Computed values

formula  system  theory  remark  segregation energy from the film's middle (negative if favorable) [eV per Lu]
a free-standing (101) film of 6 cation layers cut from tetragonal (P42/nmc) HfO2  indexed on a 3.6 × 3.6 × 5.2 Å cell, bare, doped with 2 Lu for Hf and 1 O vacancy per 45 Å² cell, dopants in the second cation layer  one-shot HSE06 on r2SCAN+rVV10 orbitals and geometries  the same calculation in r2SCAN+rVV10 missed its lab check; the doped film is only metastable; includes the doped film's leaving its phase with the dopants in the middle  -0.062